DFT results

According to SevenNet-l3i5 (machine-learned potential), La2Y2In2O [I4/mmm] has a C44 of 10.15 GPa, a VRH Poisson's ratio of 0.374, an isotropic aggregate VP of 3.789 km/s, a shear sound speed (polycrystalline) of 1.701 km/s and an elastic-constant Debye temperature TD of 189.4 K. According to EAM (force field), Fe3Ni5 [P4/mmm] (at 9 GPa) has a volume per atom of 10.1 Å³/atom. According to rVV10, C4H20Cl6Ir2O6 [P-1] has a volume per atom of 11.1 Å³/atom. At the PBEsol level, SnIn2Sr3Ge [Imm2] (using the Sr3Al2SnGe cell parameters) shows a near-Fermi-level density of states (DOS, window half-width ≈ 0.2 eV) of 0.291 states/eV per atom. According to r²SCAN+rVV10, Pb2Ge3Se5 [R-3m] has a volume per atom of 24.6 Å³/atom. At the PET-OMat-S (machine-learned potential) level, Al3Ni4W [I4/mmm] shows a volume per atom of 12.6 Å³/atom. According to r2SCAN, MoTiHf4 [Amm2] (at a pressure of 2 GPa) has a near-Fermi-level density of states (DOS, window half-width ≈ 0.2 eV) of 1.050 states/eV per atom. At the HSEsol level, TaRbBr6 [R-3m] shows an electron band mass of 1.88 m_0. At the PET-OMat-S (machine-learned potential) level, GaIn3BSb5 [R3m] shows a heat of formation of 0.14 eV/atom. According to PBEsol, PdK2Se2 [Cmc2_1] has a ρ_calc of 4.174 g/cm³, a mean nearest-neighbor separation of 2.791 Å, a length of lattice vector a of 3.767 Å, a lattice constant b of 11.87 Å, a c of 12.19 Å and a mean distance between the K site and its first-shell neighbors of 3.378 Å. At the r2SCAN level, Bi4TiZr3 [P3m1] shows a near-Fermi-level density of states (DOS, window half-width ≈ 0.2 eV) of 0.593 states/eV per atom, a Hill-averaged shear modulus GH of 39.15 GPa, a Young's modulus (Voigt–Reuss–Hill average) of 102.0 GPa, a C11 of 114.0 GPa, a C12 of 63.78 GPa and a C13 of 74.63 GPa. According to TASK, Nb2CaLi2O7 [I4/mmm] has an electron band mass of 0.47 m_0.